Q: What does LDA give for a nitrogen substitutional on sulfur (site 6 of 10) in ZrTi2Sn2S10 (space group #156) (1 in 30)?
A: The net spin magnetization integrated over the cell is 1 μB and the maximum atom-resolved spin moment is 0.750 μB.

Q: What does rVV10 give for a lead substitutional on aluminum (next to 1 In and 3 Se) in InGa2AlSe4 (space group #156) (1 in 6) (remark: doubtful)?
A: The net spin magnetization integrated over the cell is 0.213 μB and the maximum atom-resolved spin moment is 0.024 μB.

Task: estimate the N12 result for a selenium substitutional on gallium (3-fold site) in iron trigallide (space group #136) (1 in 24).
Answer: net spin magnetization integrated over the cell 1 μB and maximum atom-resolved spin moment 0.304 μB

Task: estimate the GGA-PBEsol result for Bi substituting for Se in Rb2CdSe2O6 (space group R-3m) (1 in 6).
Answer: net spin magnetization integrated over the cell 1 μB and maximum atom-resolved spin moment 0.227 μB

Q: What does vdW-DF-C09 give for a neutral missing manganese atom in manganese(IV) chloride (space group #15) (30-atom cell)?
A: The net spin magnetization integrated over the cell is 15 μB and the maximum atom-resolved spin moment is 2.711 μB.

Task: estimate the GGA-PBEsol result for a silver substitutional on tin in LiNbO3-type zinc tin trioxide (space group #161) (1 in 8).
Answer: net spin magnetization integrated over the cell 1 μB and maximum atom-resolved spin moment 0.343 μB

Task: estimate the LDA result for O substituting for N (next to 4 B) in AlBN2 (space group C222) (under +3% of biaxial strain in the (110) plane ({100} on the underlying cubic axes), 1 in 16) (remark: doubtful).
Answer: net spin magnetization integrated over the cell 0.000 μB and maximum atom-resolved spin moment 0.000 μB

Q: What does HISS give for a chromium substitutional on nickel in infinite-layer LaNiO2 (1 in 8)?
A: The net spin magnetization integrated over the cell is 2.931 μB and the maximum atom-resolved spin moment is 3.029 μB.